- V3C (Pmmn), (100) surface, 4.1 Å film: HSE06 hybrid DFT (remark: doubtful: it includes the strain energy of another functional's geometry) surface energy per unit area 2.56 J/m²
- Sc3Pt4In (R-3m), (10-10) surface, 5.3 Å film: HSE12s (remark: doubtful: it includes the strain energy of another functional's geometry) surface energy per unit area 1.37 J/m²
- tetragonal CoRu₃Sc₄(100) (I4/mmm, #139), 6.7 Å film: SevenNet-0 (machine-learned potential) surface energy per unit area 1.76 J/m²
- monoclinic NiY₂F₈(110) (C2/m, #12), 11.0 Å film: DFT (PBEsol) surface energy per unit area 1.02 J/m²
- monoclinic MoZr₂HfC₄(010) (C2/m, #12), 6.4 Å film: DFT (PBEsol) surface energy per unit area 3.16 J/m²
- BaPdS2 (Cmcm), (110) surface, 11.3 Å film: SevenNet-0+D3(BJ) (machine-learned potential) surface energy per unit area 0.51 J/m²
- rhombohedral Mo₃V₄(0001) (R3̄m, #166), 6.2 Å film: r2SCAN meta-GGA surface energy per unit area 3.33 J/m²
- La6CN2 (P-1), (110) surface, 12.4 Å film: DFT-LDA (remark: doubtful: it includes the strain energy of another functional's geometry) surface energy per unit area 0.94 J/m²
- tetragonal KHBr₂(100) (I4/mcm, #140), 7.3 Å film: DFT (PBEsol) surface energy per unit area 0.09 J/m²
- orthorhombic CuY₂Mg₂(110) (Ibam, #72), 11.5 Å film: DFT (PBEsol) surface energy per unit area 0.98 J/m²
- rhombohedral PtIr₂Sc₄(101̄1) (R3̄m, #166), 7.7 Å film: r2SCAN meta-GGA surface energy per unit area 1.76 J/m²
- monoclinic GaZnFe₄(010) (C2/m, #12), 8.1 Å film: DFT (PBEsol) surface energy per unit area 2.30 J/m²
- monoclinic In₂CdCu₂Se₅(010) (Cm, #8), 6.2 Å film: HSE06 hybrid DFT (remark: doubtful: it includes the strain energy of another functional's geometry) surface energy per unit area 0.46 J/m²
- cubic LiCsSeO₄(110) (F4̄3m, #216), 11.5 Å film: HSE06 hybrid DFT surface energy per unit area 0.23 J/m²
- Hg2Zn3SeTe4 (R3m), (11-20) surface, 8.7 Å film: DFT (PBEsol) surface energy per unit area 0.24 J/m²
- Ca6Sn2O (P-3m1), (10-11) surface, 12.3 Å film: r²SCAN+D3(BJ)-ATM surface energy per unit area 0.93 J/m²